At the r2SCAN ΔSCF on r2SCAN+rVV10 geometries level, a surface Ni atom (bonded to H and 9 Ni, and to S of the adsorbate; 0.1 Å above the adsorbate-free surface's top heavy atom) beside reacted EtSH (split into C2H5S (on Ni) and H (on Ni)) on clean Ni(111) (surface coverage 1.20 nm⁻²) (remark: its lab check passed, but had no case like this; its calibration, in a metal, may not carry over; other products may be lower; about the mean of a spin-split line) shows a Ni 2p3/2 binding energy (referenced to the Fermi level, calibrated to one measured line) of 852.39 eV. According to RPBE ΔSCF on r2SCAN+rVV10 geometries, a surface Ni atom (bonded to 4 Si, and to Cl of the adsorbate; 0.2 Å above the adsorbate-free surface's top heavy atom) beside intact adsorbed GaCl3 on bare NiSi(010), in the setting Pnma, whose b is the shortest axis (coverage 0.89 per nm²) (remark: its lab check passed, but had no case like this; the thin slab distorts; the surface is metastable, as it has a lower form; partly dissociated, with a bond stretched by over 18%; its calibration, in a metal, may not carry over; at best metastable, as a reacted form is lower) has a Ni 2p3/2 binding energy (referenced to the Fermi level, calibrated to one measured line) of 852.87 eV.